Computed values

We ran r2SCAN meta-GGA on KTeOF3 in P21, monoclinic and found that its theoretical density is 3.46 g/cm3, its energy relative to the most stable decomposition products is 84 meV/atom and its cohesion energy is 3.64 eV atom⁻¹.
We ran r²SCAN+rVV10 on HfBeAs2 in P3m1, trigonal and found that its theoretical density is 7.48 g/cm3, its energy relative to the most stable decomposition products is 61 meV/atom, its cohesion energy is 4.80 eV atom⁻¹ and its D(E_F) is 0.14 per eV per atom.
We ran r²SCAN+U on FeCrRhO4 in Imma, orthorhombic and found that its theoretical density is 5.99 g/cm3 and its energy relative to the most stable decomposition products is 28 meV/atom.
We ran r2SCAN meta-GGA on tetragonal LiInO2 and found that its theoretical density is 5.86 g/cm3, its energy relative to the most stable decomposition products is -42 meV/atom and its cohesion energy is 4.36 eV atom⁻¹.
When In2SnTe in I-42d, tetragonal is calculated with r²SCAN+rVV10, the theoretical density is 5.51 g/cm3 and the cohesion energy is 3.02 eV atom⁻¹.
When Nd2Zr3O9 in P-1, triclinic is calculated with r2SCAN meta-GGA, the theoretical density is 6.41 g/cm3 and the energy relative to the most stable decomposition products is 34 meV/atom.
We ran r2SCAN meta-GGA on Tb2PS in R-3m, rhombohedral and found that its theoretical density is 7.11 g/cm3, its energy relative to the most stable decomposition products is -6 meV/atom and its D(E_F) is 0.30 per eV per atom.
We ran r²SCAN+U on Fe9O10 in P-1, triclinic and found that its theoretical density is 5.55 g/cm3 and its energy relative to the most stable decomposition products is 42 meV/atom.
We ran r²SCAN+rVV10 on Sr3DyO4 in C2/m, monoclinic and found that its theoretical density is 6.42 g/cm3, its energy relative to the most stable decomposition products is 85 meV/atom and its D(E_F) is 0.19 per eV per atom.
We ran r²SCAN+rVV10 on KInTe2 in I4/mcm and found that its theoretical density is 5.01 g/cm3, its energy relative to the most stable decomposition products is -93 meV/atom and its cohesion energy is 3.03 eV atom⁻¹.
When Zr2CH2 in P-3m1, trigonal is calculated with optB86b-vdW, the theoretical density is 6.14 g/cm3, the energy relative to the most stable decomposition products is -127 meV/atom and the D(E_F) is 0.13 per eV per atom.
We ran r2SCAN meta-GGA on Zr8Re in C2/m and found that its theoretical density is 7.65 g/cm3, its energy relative to the most stable decomposition products is 48 meV/atom, its cohesion energy is 5.93 eV atom⁻¹ and its D(E_F) is 1.21 per eV per atom.
We ran r²SCAN+rVV10 on TlAuSe2 in I-42d, tetragonal and found that its theoretical density is 8.17 g/cm3, its energy relative to the most stable decomposition products is 164 meV/atom, its cohesion energy is 2.97 eV atom⁻¹ and its D(E_F) is 0.05 per eV per atom.
When GdB3O6 in Cc, monoclinic is calculated with r2SCAN meta-GGA, the theoretical density is 3.41 g/cm3 and the cohesion energy is 6.81 eV atom⁻¹.
When La3Ti2Ge4N11 in P4bm, tetragonal is calculated with r2SCAN meta-GGA, the theoretical density is 5.36 g/cm3, the energy relative to the most stable decomposition products is 29 meV/atom and the cohesion energy is 5.47 eV atom⁻¹.
We ran r²SCAN+rVV10 on pyrite-type CdSe2 and found that its theoretical density is 6.14 g/cm3, its energy relative to the most stable decomposition products is 18 meV/atom and its cohesion energy is 2.71 eV atom⁻¹.
Measurements on Dy2S3 (monoclinic, P21/m) find a density of 6.08 g/cm³ (298 K). When Dy2S3 in R-3c is calculated with r2SCAN meta-GGA, the theoretical density is 5.55 g/cm3 and the energy relative to the most stable decomposition products is 21 meV/atom.
We ran r2SCAN meta-GGA on ordered Cs2Ga0.5Al0.5SbTe in C2, monoclinic and found that its theoretical density is 4.22 g/cm3, its energy relative to the most stable decomposition products is 24 meV/atom and its cohesion energy is 2.70 eV atom⁻¹.
We ran DFT (PBEsol) on LiNiPdSb in P4/nmm, tetragonal and found that its theoretical density is 8.63 g/cm3 and its D(E_F) is 0.46 per eV per atom.
When MgTa2O4 in Pnnm, orthorhombic is calculated with r2SCAN meta-GGA, the theoretical density is 9.63 g/cm3 and the cohesion energy is 6.86 eV atom⁻¹.
In the lab, CuAl2 (θ, tetragonal, I4/mcm) shows a density of 4.34 g/cm³. When CuAl2 in P4/mmm, tetragonal is calculated with r²SCAN+rVV10, the theoretical density is 4.27 g/cm3, the energy relative to the most stable decomposition products is 99 meV/atom, the cohesion energy is 3.97 eV atom⁻¹ and the D(E_F) is 0.23 per eV per atom.
We ran r²SCAN+rVV10 on LuSc5Au6Sb8 in R3m, rhombohedral and found that its theoretical density is 8.82 g/cm3, its energy relative to the most stable decomposition products is 90 meV/atom, its cohesion energy is 4.20 eV atom⁻¹ and its D(E_F) is 0.19 per eV per atom.
When Li3CaSbO5 in P-1 is calculated with r2SCAN meta-GGA, the theoretical density is 4.10 g/cm3, the energy relative to the most stable decomposition products is 1 meV/atom and the cohesion energy is 4.60 eV atom⁻¹.
When CoFe3IrS13 in P21 is calculated with r2SCAN meta-GGA, the theoretical density is 4.89 g/cm3, the energy relative to the most stable decomposition products is 25 meV/atom and the cohesion energy is 3.97 eV atom⁻¹.
When CaGeSeO6 in P-6c2, hexagonal is calculated with r2SCAN meta-GGA, the theoretical density is 4.55 g/cm3, the energy relative to the most stable decomposition products is 90 meV/atom and the cohesion energy is 4.56 eV atom⁻¹.
When NaSnF3 in Pnma, orthorhombic is calculated with r2SCAN meta-GGA, the theoretical density is 4.25 g/cm3, the energy relative to the most stable decomposition products is 59 meV/atom and the cohesion energy is 4.00 eV atom⁻¹.
When DyPaNi2B8 in I4/mmm is calculated with r2SCAN meta-GGA, the theoretical density is 8.29 g/cm3, the energy relative to the most stable decomposition products is 2 meV/atom and the D(E_F) is 0.32 per eV per atom.
When Li2TiPdAg10B4 in P3m1, trigonal is calculated with r2SCAN meta-GGA, the theoretical density is 8.33 g/cm3, the cohesion energy is 3.87 eV atom⁻¹ and the D(E_F) is 0.216 per eV per atom.
We ran r²SCAN+U on W2O3 in R-3c, rhombohedral and found that its theoretical density is 11.12 g/cm3.
We ran r²SCAN+U on NbVO4 in C2/m, monoclinic and found that its theoretical density is 4.49 g/cm3 and its energy relative to the most stable decomposition products is -39 meV/atom.
We ran r2SCAN meta-GGA on Bi4Rh4O13 in F-43m and found that its theoretical density is 9.21 g/cm3, its energy relative to the most stable decomposition products is 21 meV/atom, its cohesion energy is 4.30 eV atom⁻¹ and its D(E_F) is 0.43 per eV per atom.
When ordered Sn0.75Ge0.25O in R3, rhombohedral is calculated with r²SCAN+rVV10, the theoretical density is 5.98 g/cm3, the energy relative to the most stable decomposition products is 125 meV/atom and the cohesion energy is 4.57 eV atom⁻¹.